With GW (G0W0 from PBEsol), we obtain for SrCa5O6 (space group #12) ((001) in-plane biaxial strain of -0.5%) a theoretical band gap Eg of 5.67 eV.
With HSE, we obtain for HfZrZn (space group #194) (at the lattice parameters of HfZrAl) a theoretical band gap Eg of 0.00 eV.
With rev-vdW-DF2, we obtain for 1T-platinum disulphide (under +2.25% shear between [1-100] and [0001]) a theoretical band gap Eg of 0.15 eV. In the lab, unstrained PtS2 (P-3m1) shows a band gap of 0.95 eV (layer-type structure).
With TASK, we obtain for MgWRh2 (space group #123) (under biaxial strain of +4.5% in the (100) plane, other dimensions fixed) a theoretical band gap Eg of 0.00 eV.
With MN15, we obtain for AgIn3As2S2 (space group #115) (at 1.5 gigapascals) a theoretical band gap Eg of 2.06 eV.
Calculations on Ca2SnSe3 (space group #71) with r²SCAN+D3(BJ)-ATM yield a theoretical band gap Eg of 1.48 eV.
Calculations on ordered HgSe0.5S0.5 (space group #65) with HSE yield a theoretical band gap Eg of 0.21 eV.
Calculations on Ba2AuTlO4 (space group #123) with r²SCAN yield a theoretical band gap Eg of 0.00 eV.
Calculations on BaCu2S2 (space group #164) with rev-vdW-DF2 yield a theoretical band gap Eg of 0.73 eV. In experiments on BaCu2S2 (phase not stated), the band gap is 2.3 eV.
With HSE, we obtain for Cd2Hg4STe5 (space group #156) a theoretical band gap Eg of 0.00 eV.
Calculations on CaHf2Ir2 (space group #139) (at the lattice parameters of CaNb2Ir2) with HSE yield a theoretical band gap Eg of 0.00 eV.
Calculations on ordered Ga0.25Al0.75P0.5As0.5 (space group #38) (at 2 gigapascals) with HSE yield a theoretical band gap Eg of 1.89 eV.
With HSE, we obtain for NiWTe (space group #156) a theoretical band gap Eg of 0.00 eV.
Calculations on orthorhombic zinc germanium dinitride with r²SCAN+D3(BJ) yield a theoretical band gap Eg of 2.30 eV. As measured, it has a band gap of 3.4 eV (vapor-liquid-solid grown, photoluminescence).
Calculations on PbCd4SeTe4 (space group I4/mmm) with SCAN yield a theoretical band gap Eg of 0.00 eV.
Calculations on Sb3O4I (space group #123) with optB88-vdW yield a theoretical band gap Eg of 0.78 eV.